Calculated properties

Calculations on wurtzite Al0.75Sc0.25N with Ga on 8.33% of the cation sites ((0001) film at +2% biaxial strain, one quasi-random Al32Sc12Ga4N48 cell, uniform polarization reversal through the layered hexagonal structure) with PBEsol yield a spontaneous polarization Ps (half the switched charge along c) of 103.8 μC cm⁻².
With r2SCAN, we obtain for an In atom (bonded to 6 O; 3.91 Å from the defect) at interstitial H (charge -1; as H on metal; nearest metals In at 1.8 Å, Ga at 2.6 Å, Zn at 2.7 Å, Zn at 2.7 Å and In at 2.7 Å) in In-Ga-Zn oxide (amorphous, 2:1:1 metal atomic ratio) (remark: such values missed their lab check, which had only other elements; a learned potential made the glass; usually not the lowest form at this charge; includes a lasting rearrangement of the glass) a QCC C_Q for In-115 of -170 MHz and a ηQ of 0.22.
Calculations on monoclinic (P21/c) HfO2 with Sr on 3.12% of the cation sites and compensating vacancies on 1.56% of the O sites (clamped to the polar phase's (001) plane at +2% biaxial strain, in its own lowest orientation, one quasi-random Hf31SrO63 cell) with r2SCAN (remark: not checked against measurements) yield a shortest pseudocubic lattice parameter of 5.136 Å, an intermediate-length cell edge in the pseudocubic setting of 5.143 Å and a longest pseudocubic lattice constant of 5.364 Å.
Calculations on the fourth transition state in the aqueous cleavage of the Ge-O bond of Ge(OH)2F-OSiH3 (a cluster model of SiGe's oxide) by F⁻ (3 further explicit waters, etchant at 1 mol/L, associative path; at this point: Ge-O breaks) with B3LYP-D4/C-PCM yield a Ge-O bond distance (bond to the leaving group) of 2.553 Å and a magnitude of the unstable-mode frequency of 53 cm⁻¹.
With r2SCAN on r2SCAN+rVV10 geometries, we obtain for Sr in place of Hf at the 180° domain wall on (100) in polar orthorhombic (Pca21) HfO2 (with the tetragonal pattern kept and the polar layers in register, charge -2, defect at (0, 0, 0) of the non-polar parent's cell, one defect per 51 Å² of wall) (remark: not checked against measurements; the fixed cell favours places midway through a step; uncorrected for its images' field, which can attract the wall) an energy of attraction between the defect and the domain wall (negative if they repel) of 0.183 eV.
Calculations on the intermediate in the aqueous oxidation of the Si-Si bond of Si(SiH3)2(OH)-SiH3 (a cluster model of silicon) by H2O2 (2 further explicit waters, etchant at 1 mol/L, multistep oxidation; at this point: adduct) with ωB97M-V/SMD//B3LYP-D4 yield a Si-Si WBO (bond to leaving group) of 0.90, an IAO charge on the central Si atom of 0.69 e and an intrinsic atomic orbital (IAO) charge of the departing silicon of 0.32 e.
Calculations on the reaction O-[C4H12NSi]* + MoOF4 → O-MoOF3* + [C4H12NSi]F at a full inhibitor layer of bis(dimethylamino)dimethylsilane (bound by SiMe2(NMe2)2 + H* → SiC4H12N* + C2H7N; 1.8 per nm²), less one molecule per cell, on amorphous Al₂O₃ film surface with an areal OH density of 7.2/nm² (supercell area 1.11 nm², p_gas = 10 Pa) with transition-state theory on r2SCAN+rVV10 (remark: not checked against measurements; from a constrained structure, not a true saddle; one patch of a glass that a learned potential made; other bonds change too; the slab has a lower form; with estimated vibrations) yield a log10 A (s⁻¹), reaction from the adsorbed state, 400 °C of 13.2.
With LDA on r2SCAN+rVV10 geometries, we obtain for a substrate-free TiO₂ film (tetragonal rutile, P42/mnm) with (110) orientation and 4 layers of cations (2 by 1 cell, each surface having taken up 5 H₂O for every 38 Å²) (remark: not checked against measurements; these methods wrongly put other TiO2 phases below rutile) an E − E(bulk P42/mnm rutile + free H₂O) at 0 K of -477.7 meV per cation.
Calculations on the reaction Mo(CO)5* → Mo(CO)4* + CO* on Mo(111) with rev-vdW-DF2 yield a dTS(Mo-C), breaking bond of 2.75 Å, a ν‡ (magnitude of the imaginary frequency, fixed slab) of 68 cm⁻¹, a total net Bader charge of the adsorbed species in the TS geometry of -2.92 e and a change in forward activation energy on including zero-point energy of 0.03 eV.
With BEEF-vdW on rev-vdW-DF2 geometries, we obtain for an ordered monolayer of the carboxylic acid C9H18O2 (R-COOH → RCOO* + H*, R = octyl, H* on a surface anion) on bare m-ZrO₂(1̄11) surface (remark: not checked against measurements; a small difference, which magnifies errors) a reaction energy ΔEr per molecule inserted into the monolayer (from 2.25 to 4.51 molecules/nm², negative if downhill) of -1.6 eV.
With DD-PBE0, we obtain for O₂ as a molecular interstitial in an amorphous InGaZnO₄ model obtained by cooling at 270 K ps⁻¹ (at a site beside a void where it rests at charge 0 as a triplet O2 molecule, with O bonded to In at 2.60 Å, and O bonded to Zn at 2.37 Å) (remark: a learned potential made the glass; not checked against measurements, and a related check on crystals missed; one site in one model) a correlation energy U including structural relaxation of 0.48 eV.
Calculations on an As vacancy near the Al₂O₃/cation-terminated In₀.₅Ga₀.₅As(001) interface (Al₂O₃ on the lower cation-terminated (001) side of In₀.₅Ga₀.₅As, interface 2, site 7.9 Å into the In₀.₅Ga₀.₅As with a coordination shell of 2 Ga and 2 In) with HSE06 (remark: one site in one model; includes a wider rearrangement of the stack; this method missed its lab check) yield a disproportionation energy U_eff for 2 D^q → D^(q+1) + D^(q−1), q = -1 of 0.47 eV.